DFT results

Compound & Space group & Case & Theory & Remark & Result \\
\hline
Co2NiGa3 & P4/mmm & Fe substituting for Co, 1 in 8 & HSE06 hybrid DFT & - & density of states within about 0.4 eV of the Fermi level 0.271 states/eV per atom \\
B₇N₅P₂ & R3m & Te substitutional on P (site 1 of 2), 16.7% Te-doped & r2SCAN+D4+SOC & - & density of states within about 0.4 eV of the Fermi level 0.081 states/eV per atom \\
Sn4AsSeS2 & P2/m & neutral S-on-As antisite, 32-atom cell & DFT (PBEsol) & - & density of states within about 0.4 eV of the Fermi level 0.319 states/eV per atom \\
iron silver germanide Fe₅AgGe₂ & P-4m2 & intermediate pair configuration & HSE06 hybrid DFT & - & density of states within about 0.4 eV of the Fermi level 0.282 states/eV per atom; spin polarisation near the Fermi level -24.45 %; net spin moment of the cell 28.19 μB; largest spin moment on one atom 3.032 μB \\
Sr₄SbTe₃ & Pm-3m & - & OFR2 & - & density of states within about 0.4 eV of the Fermi level 0.524 states/eV per atom \\
MgNi₂AsO₆ & R3 & - & DFT-LDA & - & density of states within about 0.4 eV of the Fermi level 0.411 states/eV per atom; spin polarisation near the Fermi level 14.37 %; largest spin moment on one atom 1.167 μB \\
Co-Pt-Ni compound Co₂Pt₂Ni₃ & R3m & Ag substitutional on Ni (site 2 of 3), 8.33% Ag-doped & r2SCAN meta-GGA & - & density of states within about 0.4 eV of the Fermi level 0.960 states/eV per atom; spin polarisation near the Fermi level -69.10 %; net spin moment of the cell 25.18 μB; largest spin moment on one atom 2.078 μB \\
Hf4TaMo3Nb4 & I4mm & - & TM & - & density of states within about 0.4 eV of the Fermi level 1.252 states/eV per atom \\
Sr-Ir-Ni-Sn compound Sr₂IrNi₃Sn₄ & P-4m2 & Co substitutional on Ni (4-fold site), 1-in-12 replacement & r2SCAN+rVV10 & - & density of states within about 0.4 eV of the Fermi level 0.559 states/eV per atom \\
calcium cobalt nickel nitride Ca₂CoNiN₂ & Pmmm & Ir substitutional on Co, 1-in-4 replacement & DFT (PBEsol) & doubtful & density of states within about 0.4 eV of the Fermi level 0.505 states/eV per atom; spin polarisation near the Fermi level -4.66 %; net spin moment of the cell 0.201 μB; largest spin moment on one atom 0.821 μB \\
Zr-Ru-Pd compound Zr₄RuPd & P4/mmm & neutral Pd on the Ru site, cell size N_atoms = 24 & MVS & - & density of states within about 0.4 eV of the Fermi level 0.717 states/eV per atom \\
platinum gallium silicide Pt₆Ga₈Si & R-3 & neutral Ga vacancy (11-fold site), cell size N_atoms = 30 & N12 & - & density of states within about 0.4 eV of the Fermi level 0.255 states/eV per atom \\